First-principles data

At the r2SCAN level, TbPdGa2 (No. 63) shows a ΔEf of -0.86 eV per atom.
At the r2SCAN+rVV10 level, LiInTeSe (No. 24) shows a ΔEf of -0.88 eV per atom.
According to r2SCAN+rVV10, SrPd2Sb2 (No. 129) has a ΔEf of -0.83 eV per atom.
According to r2SCAN, Yb3Ge5 (P-62m) has a ΔEf of -0.66 eV per atom.
At the HSE06+D3 level, ordered AgInSe1.5S0.5 (No. 5) shows a ΔEf of -0.49 eV per atom.
According to r2SCAN, LiTi18Ga6C6 (Cm) (no spin) has a ΔEf of -0.64 eV per atom.
At the r2SCAN level, ordered CdSe0.5S0.5 (No. 156) shows a ΔEf of -0.78 eV per atom.
According to r2SCAN, ZnIn2SnO6 (R3) has a ΔEf of -1.77 eV per atom.
According to r2SCAN+D4, Hf2Se3S3 (Pm) has a ΔEf of -1.25 eV per atom.
At the HSE06 level, Zn6VO4(PO4)3 (No. 1) shows a ΔEf of -2.07 eV per atom.
At the r2SCAN+rVV10 level, BaSn2P2 (No. 105) shows a ΔEf of -0.56 eV per atom.
At the r2SCAN level, MnPd2Cu5 (No. 55) shows a ΔEf of -0.17 eV per atom.
According to r2SCAN+rVV10, NpSe2Br2 (No. 2) has a ΔEf of -1.32 eV per atom.
According to r2SCAN, Na4SeO5 (No. 2) has a ΔEf of -1.49 eV per atom.
At the r2SCAN+rVV10 level, LaCu2Ga2 (P4/nmm) shows a ΔEf of -0.48 eV per atom.
At the r2SCAN level, SrTbF5 (P21/c) shows a ΔEf of -4.35 eV per atom.
According to r2SCAN, Ca7GaRu16O48 (No. 162) has a ΔEf of -1.59 eV per atom.
At the r2SCAN level, TaVO5 (No. 85) shows a ΔEf of -2.81 eV per atom.
At the r2SCAN level, hexagonal Ti6Sn5 shows a ΔEf of -0.40 eV per atom.
According to r2SCAN+rVV10, AgCuZnSnSe4 (No. 82) has a ΔEf of -0.43 eV per atom.
According to r2SCAN, Sc2Mg2Pd (No. 139) has a ΔEf of -0.39 eV per atom.
According to r2SCAN+rVV10, Nb4PTe4 (Pbam) (no spin) has a ΔEf of -0.72 eV per atom.
At the r2SCAN level, Ti6CoAs2 (No. 189) shows a ΔEf of -0.72 eV per atom.
According to r2SCAN, LaRe2Si2 (No. 74) has a ΔEf of -0.59 eV per atom.